{"compound": "ZB InP", "system": "P-Se pair (PIn–SeP), charge-state-specific ground-state geometry", "method": "DD-r2SCAN", "relaxation volume ΔV_rel of the +1 charge state, Fermi energy at the valence band edge [Å3]": -0.2, "charge-state +1 relaxation volume, Fermi level pinned to the conduction band edge [Å3]": 13.8, "dE_f/dε_∥ ((001) biaxial strain, tension positive, charge state +1, EF = E_VBM) [meV/%]": 1, "strain derivative of the defect formation energy for uniaxial stress along [110] (tensile strain positive), charge state +1, EF at the VBM, minimum over defect orientations [meV/%]": -58, "maximum strain derivative of the defect formation energy over orientations, uniaxial tension along [110], charge state +1, Fermi level at the VBM [meV/%]": 59}
{"compound": "a-HfO2 with OH at 6.7 per nm², then bromine-substituted (Br for OH, 0.8 per nm²)", "system": "recoil ejection of HfBr from the surface, individual trajectory after a 15.79 eV surface-normal kick toward the vacuum on HfBr as a whole, linked to the slab by 6 Hf–O bonds, its Hf located 2.37 Å below the uppermost atom, 1.19 nm² cell at 0 K", "method": "r2SCAN molecular dynamics", "remark": "may be off, as the trajectory didn't conserve energy well; a learned potential made the glass", "potential energy gained by the system at time 150.11 fs [eV]": 8.35, "potential energy gained by the system at time 184.43 fs [eV]": 9.49, "potential energy gained by the system at time 214.43 fs [eV]": 10.06, "potential energy gained by the system at time 243.85 fs [eV]": 9.64, "potential energy gained by the system at time 274.93 fs [eV]": 10.17}
{"compound": "amorphous In-Ga-Zn oxide (In:Ga:Zn = 3:2:1)", "system": "O atom (neighbours Ga at 1.88 Å (which has 4 O), Ga at 1.95 Å (3 O), Zn at 2.01 Å (5 O), In at 2.32 Å (5 O); 2.52 Å from the defect) at an O vacancy (charge 0; the missing O was bonded to 2 In, 1 Ga and 1 Zn; nearest metals Zn at 1.5 Å, Ga at 1.7 Å, In at 2.2 Å, In at 2.7 Å and In at 3.2 Å), 1 eV broadening, energy scale calibrated to ZnO's measured peak", "method": "r2SCAN with half a core hole", "remark": "not checked against measurements; a learned potential made the glass", "X-ray absorption cross-section σ at O K-edge peak 1 of 2 [Mb]": 1.21, "O K-edge XAS peak cross-section (peak 2 of 2) [Mb]": 0.97}
{"compound": "N2H4* → NH2NH* + H* on Ir(111) precovered with 7.8 Cl/nm²", "system": "lateral cell area: 1.03 nm²", "method": "harmonic transition-state theory on rev-vdW-DF2", "remark": "this method missed its lab check on clean surfaces' barriers; the barrier may be too high, as the path starts above the reactants' lowest state; the layer rearranges into a higher form than its reference, and a lower one may exist; the search may have missed a lower arrangement of the layer", "log10 of the site-normalized backward rate constant in s⁻¹ at unit coverages, 300 °C": 6.2}
{"compound": "β-ZrF4(100)", "system": "ligand transfer F* + Al(CH3)2(OCH3) → OCH3* + AlF(CH3)2, which hands OCH3 to a top Zr atom (originally bonded to 6 F), 1.54 nm² cell", "method": "RPBE//r2SCAN+rVV10", "remark": "r2SCAN+rVV10 missed its lab check on barriers; a higher saddle may lie on the way; a lower path may exist", "energy barrier from the adsorbed state [eV]": 0.60, "transition-state energy vs. reactants at infinite separation [eV]": -0.45, "reverse activation energy from the adsorbed products [eV]": 0.37}
{"compound": "third transition state in the aqueous cleavage of the Si-F bond of Si(OH)3-F by acid hydrolysis with H3O⁺", "system": "6 further explicit waters, etchant at 1 mol/L, associative path; at this point: Si-F breaks and 2 H transfers", "method": "B3LYP-D4/C-PCM", "distance between the central Si and the leaving F [Å]": 2.162, "magnitude of the unstable-mode frequency [1/cm]": 179}
{"compound": "atomic O adsorbed on Mo(110) precovered with 2.3 acac per nm²", "system": "1.75 nm² cell, acac: acetylacetonate", "method": "RPBE//rev-vdW-DF2", "remark": "the same calculation in rev-vdW-DF2 missed its lab check on clean surfaces; the layer has a lower arrangement that the search missed", "reaction energy of formation from gaseous H2O and gaseous H2 [eV]": -1.24}
{"compound": "one K atom on suspended single-layer 1H-MoTe2 containing one Mo vacancy", "method": "RPBE on r2SCAN+rVV10 geometries", "remark": "the same calculation in r2SCAN+rVV10 missed its lab check", "Eb at the lowest-energy site, relative to the free atom (positive = bound) [eV]": 1.84, "energy of the transition state for crossing the sheet, with the free atom as zero [eV]": 0.98, "ΔE_min (ref. adatom on pristine sheet) [eV]": -1.02, "energy relative to an adatom on the pristine sheet at the transition state for passing through [eV]": 1.80}
{"compound": "slab model of the orthorhombic Pca21 Hf0.5Zr0.5O2 (101) surface (free-standing, 8 cation layers)", "system": "polarization along c, alternating Hf and Zr planes, 1 F⁻ adsorbed on the positive surface and as many H⁺ on the negative surface per 37 Å² cell", "method": "HSE06 on r2SCAN+rVV10 geometries", "remark": "not checked against measurements; the bare film is only metastable; sensitive to the arrangement of H", "change in ionization potential relative to the bare film (from the bulk VBM, averaged over both surfaces) [eV]": -0.11}
{"compound": "cubic Si", "space_group": "Fd-3m", "system": "Se dopant at an Si lattice site, 1/2⟨110⟩{001} Lomer edge dislocation,, Burgers vector 1/2⟨110⟩, line along ⟨110⟩, glide plane (001), core structure: 5/7 ring, one defect per 15.4 Å of line", "method": "DFT-r2SCAN", "remark": "this method missed its lab check; may be much too strong, as the cell's other dislocations add to the shear; the crystal between the cell's cores is strongly sheared", "defect–dislocation binding energy for q = +1, positive for attraction [eV]": 0.87, "defect–dislocation binding energy for q = +2, positive for attraction [eV]": 0.61, "defect–dislocation binding energy for q = 0, positive for attraction [eV]": 1.11}
{"compound": "α-cristobalite SiO2(101) with 2.4 OSiMe3 and 2.4 OH per nm²", "system": "Si atom (bonded to 2 Cl, and to O of the surface) of intact adsorbed SiCl2, coverage 0.61 per nm²", "method": "r2SCAN ΔSCF on r2SCAN+rVV10 geometries", "remark": "its lab check passed, but had no case like this; one of several forms of this termination; at best metastable, as a reacted form is lower", "EB(Si 2p3/2) (adsorbate-free surface E_vac = 0, calibrated to one experimental line) [eV]": 106.97, "Si 2p3/2 CLS relative to the substrate component [eV]": -0.87, "ΔBE_initial(Si 2p3/2) vs. substrate peak [eV]": -0.47, "final-state component of the Si 2p3/2 CLS (referenced to the substrate line) [eV]": -0.40}
{"compound": "N2 adsorbed on bare Ni(111)", "system": "coverage 1.20 per nm², intact", "method": "rev-vdW-DF2", "remark": "the same calculation in r2SCAN+rVV10 missed its lab check", "electronic adsorption energy ΔE_ads, exothermic negative [eV]": -0.53}
{"compound": "monoclinic ZrO2", "space_group": "P21/c", "system": "Ta on Zr's site, charge 0, spin 1/2, about C1 symmetry, nucleus: Zr with 7 O at 2.06 to 2.27 Å, 3.47 Å from the atom with the most spin", "method": "DD-PBE0 on HSE06 geometries", "net spin within the atom's Voronoi cell [electrons]": 0.013}
{"compound": "gaseous Mn(OH)(hfac)", "system": "name: (hexafluoroacetylacetonato)(hydroxo)manganese", "method": "ωB97M-V//ωB97X-D3(BJ)", "remark": "spin-contaminated", "change in anion energy upon geometry optimization from the neutral structure [eV]": -0.46}
{"compound": "β-Ga2O3", "system": "S-Zn pair (SO–ZnGa), charge 0, spin 1/2, on the Ga site with 4 O at a mean 1.84 Å and the O site with 3 Ga at a mean 1.91 Å, about Cs symmetry, nucleus: O with 4 Ga at 1.88 to 2.10 Å, 2.96 Å from the atom with the most spin, mean of 2 alike", "method": "DFT-HSE06", "remark": "this charge is never the stable one", "oxygen-17 hyperfine interaction tensor eigenvalue closest to zero [MHz]": 0.12, "intermediate-magnitude principal value of the ¹⁷O hyperfine tensor [MHz]": -0.26, "principal component of A(¹⁷O) with the largest absolute value [MHz]": -10.5, "core correction A1c to the ¹⁷O Fermi-contact hyperfine coupling [MHz]": 2.54}
{"compound": "wurtzite GaN", "space_group": "P63mc", "system": "Mg-vacancy pair (MgGa–VGa), μ_tot(q = 0) = 2 μB, μ_tot(q = -1) = 3 μB, q = 0 in a metastable atomic configuration", "method": "DFT-r2SCAN", "remark": "may be a broken-symmetry spin state; the spin is unsure", "offset ΔQ of the potential energy curve minima for charge states 0 and -1 [amu^½ Å]": 1.23, "largest atomic displacement between the 0 and -1 charge states [Å]": 0.08}
{"compound": "amorphous InGaZnO4 quenched at 270 K/ps", "system": "10 non-hydroxyl O atoms (those within 4 Å of the defect) at interstitial H (charge -1; as a hydroxyl; nearest metals Zn at 2.3 Å, Zn at 2.4 Å, In at 3.0 Å, Ga at 3.0 Å and In at 3.0 Å)", "method": "DFT-r2SCAN", "remark": "not checked against measurements; a learned potential made the glass; metals trap two of the electrons, and in HSE06 such forms are almost never as stable as charge +1; without the cell's charged background, about 0.2 eV higher per unit of positive charge", "initial-state contribution to the mean oxygen 1s binding-energy shift from the same atoms in the absence of the defect [eV]": -0.10}
{"compound": "cubic AlNi", "space_group": "Pm-3m", "system": "(110) cleavage with Al replacing Ni atoms at the fracture plane, 2.16 Al per nm² (1 per 4 primitive surface cells), neutral cell, cut between atomic planes 2.02 Å apart, Ni and Al outermost on both faces", "method": "DFT-r2SCAN", "traction at a rigid opening displacement of 0.25 Å [GPa]": 20.8, "traction at a rigid opening displacement of 0.45 Å [GPa]": 26.1, "traction at a rigid opening displacement of 0.52 Å [GPa]": 26.5, "traction at a rigid opening displacement of 0.65 Å [GPa]": 25.7, "traction at a rigid opening displacement of 0.9 Å [GPa]": 22.0, "traction at a rigid opening displacement of 1.4 Å [GPa]": 11.6}
{"compound": "ferroelectric o-phase (Pca21) Hf0.5Zr0.5O2 (001) layer between two grounded Ti-terminated TiB2 (0001) contacts", "system": "8 cation layers thick, ordered alloy, AlB2-type TiB2 strained to match the film, abrupt interfaces, single domain, polarization relative to cubic fluorite", "method": "PBEsol on r2SCAN+rVV10 geometries", "remark": "not checked against measurements; a band edge is near the Fermi level in r2SCAN+rVV10, so carriers may spill into the film", "out-of-plane electric field in the film (negative when opposite to the polarization) [MV/cm]": -3.2}
{"compound": "bare tetragonal SrTiO3(001), SrO-ended", "system": "ordered monolayer of the phosphonic acid C12H27O3P (R-PO(OH)2 → RPO3H* + H*, R = dodecyl, H* on a surface anion), coverage 3.3 molecules nm⁻², 1 per surface cell", "method": "r2SCAN+rVV10 on rev-vdW-DF2 geometries", "remark": "not checked against measurements; protons moved, so the layer isn't quite the equation's product; includes a rearrangement of the surface", "grafting energy per molecule from the vapour onto the ungrafted surface (favourable when negative) [eV]": -4.25}
{"compound": "rock salt AlN with Li on 2.08% of the cation sites and Hf on 4.17% of the cation sites", "system": "stress-free, one quasi-random Al45Hf2LiN48 cell", "method": "DFT-r2SCAN", "remark": "not checked against measurements", "unit-cell parameter a [Å]": 4.075}
{"compound": "amorphous multicomponent oxide with In, Ga and Zn cations in a mole ratio of 3:1:1", "system": "O atom (bonded to 3 In; 3.08 Å from the defect) at interstitial H (charge -1; as a hydroxyl; nearest metals Ga at 2.5 Å, In at 2.6 Å, In at 2.6 Å, Ga at 2.6 Å and In at 3.1 Å)", "method": "LAK on r2SCAN geometries", "remark": "such values missed their lab check; a learned potential made the glass; metals trap two of the electrons, and in HSE06 such forms are almost never as stable as charge +1", "¹⁷O quadrupole coupling constant (C_Q) [MHz]": 4.02}
{"compound": "cubic Ta", "space_group": "Im-3m", "system": "nitrogen interstitial at an edge dislocation with Burgers vector b = 1/2⟨111⟩, 1/2⟨111⟩(110) slip system, dislocation line along ⟨112⟩, one defect every 8.0 Å along the dislocation", "method": "RPBE on PBEsol geometries", "remark": "the same calculation in r2SCAN missed its lab check", "dislocation binding energy Eb (Eb > 0 means attraction) [eV]": 0.30}
{"compound": "gaseous Mo(allyl)", "system": "name: (allyl)molybdenum", "method": "binary-encounter-Bethe (BEB) theory on G0W0 levels//ωB97X-D3(BJ)", "remark": "not checked against measurements", "electron-impact ionisation rate coefficient for Maxwellian electrons at kT = 2 eV [m³/s]": 2.3e-15, "electron-impact ionisation rate coefficient for Maxwellian electrons at kT = 3 eV [m³/s]": 1.1e-14, "electron-impact ionisation rate coefficient for Maxwellian electrons at kT = 5 eV [m³/s]": 4.5e-14, "electron-impact ionisation rate coefficient for Maxwellian electrons at kT = 10 eV [m³/s]": 1.6e-13}
{"compound": "[Cd(H2PO4)(H2O)5]⁺(aq) + H2PO4⁻(aq) ⇌ [Cd(H2PO4)2(H2O)4](aq) + H2O", "system": "ligand, in any protonation state: phosphate", "method": "PBE0-D3(BJ)/SMD//B3LYP-D4 with 12 explicit outer waters", "remark": "the same calculation in ωB97M-V/SMD missed its lab check; the method's mean absolute error on like measurements is 3.3 log units", "log10 K_assoc at T = 25 °C": 0.1}
{"compound": "cubic Zn3MgSe4", "space_group": "P-43m", "system": "Br replacing Se (BrSe), alloy with ordered site occupancies", "method": "r2SCAN with HSE06 band edges", "remark": "this method missed its lab check", "upper limit of the stable charge-state range [e]": 1, "lowest stable defect charge state [e]": 0.00}
{"compound": "α-quartz GeO2", "space_group": "P3121", "system": "N on O's site next to Y on Ge's site, in its lowest form at each charge", "method": "DD-r2SCAN", "remark": "the supercell may bias an open shell's anisotropy; not checked against measurements", "minimum principal component of the elastic dipole tensor for q = 0 (positive = expansive) [eV]": -0.7, "intermediate eigenvalue of the elastic dipole tensor in charge state 0 (positive for lattice expansion) [eV]": 4.1, "highest principal component of the elastic dipole tensor, P_max (charge state 0, positive for expansion of the host) [eV]": 12.0}
{"compound": "gaseous LiH", "system": "name: lithium hydride", "method": "binary-encounter-Bethe (BEB) theory on G0W0 levels//ωB97X-D3(BJ)", "remark": "this method missed its lab check", "peak electron-impact total ionization cross section (TICS) [Å²]": 3.67}
{"compound": "rearranged form of fluorinated α-Al2O3(1-102), with terminal F and bridging F, after replacing 3.3 O per nm² by 2 F each", "system": "removal of one surface atom as AlF3(g), A = 1.22 nm² per surface cell", "method": "rev-vdW-DF2//r2SCAN+rVV10", "remark": "not checked against measurements; a rebuilt layer, which a real surface needn't reach; an upper bound", "removal energy at the easiest site found, with any ligands taken from the surface [eV]": 2.98}
{"compound": "cubic WN", "space_group": "Pm-3m", "system": "V_N–O complex, oxygen absorbed from gaseous O2 at a site bordered by 4 W, counting the cost of creating the vacancy by moving one N to its elemental phase", "method": "DFT-r2SCAN", "remark": "not checked against measurements", "solution energy without ZPE correction [eV]": -2.19, "ZPE-corrected solution energy [eV]": -2.15}
{"compound": "amorphous multicomponent oxide with In, Ga and Zn cations in a mole ratio of 1:1:2", "system": "O atom (of a hydroxyl; neighbours Ga at 1.85 Å (which has 4 O), In at 2.16 Å (5 O); H at 0.990 Å; 0.99 Å from the defect) at interstitial H (charge +1; as a hydroxyl; nearest metals Ga at 2.4 Å, Ga at 2.6 Å, In at 2.8 Å, Zn at 3.1 Å and In at 3.3 Å), convolved with a 1 eV broadening function, energies calibrated on the observed peak of ZnO", "method": "LAK with a full core hole on r2SCAN geometries", "remark": "such values missed their lab check; a learned potential made the glass", "onset energy of the oxygen K-edge NEXAFS spectrum at the 0.25 Mb level [eV]": 533.67, "E_centroid (O K-edge XAS, 528–548 eV) [eV]": 539.42, "oxygen K-edge absorption peak energy (1st of 2 peaks) [eV]": 535.2, "O K-edge absorption peak energy (2nd of 2 peaks) [eV]": 539.0}
{"compound": "amorphous Ga-Zn mixed oxide with a molar Ga-to-Zn ratio of 1:2", "system": "O atom (neighbours Zn at 1.83 Å (which has 3 O), Zn at 1.90 Å (4 O), Zn at 1.98 Å (4 O); 2.98 Å from the defect) at an O vacancy (charge +2; the missing O was bonded to 4 Zn; nearest metals Zn at 1.9 Å, Zn at 2.1 Å, Zn at 2.4 Å, Zn at 3.0 Å and Zn at 3.3 Å), convolved with a 1 eV broadening function, energies calibrated on the observed peak of ZnO", "method": "r2SCAN with a full core hole", "remark": "such values missed their lab check; a learned potential made the glass", "onset energy of the oxygen K-edge NEXAFS spectrum at the 0.25 Mb level [eV]": 531.18, "E_centroid (O K-edge XAS, 528–548 eV) [eV]": 538.69, "oxygen K-edge absorption peak energy (1st of 4 peaks) [eV]": 534.2, "O K-edge absorption peak energy (2nd of 4 peaks) [eV]": 536.1, "O K-edge absorption peak energy (3rd of 4 peaks) [eV]": 542.0, "energy of the 4th of 4 peaks in the oxygen K-edge X-ray absorption spectrum [eV]": 546.1}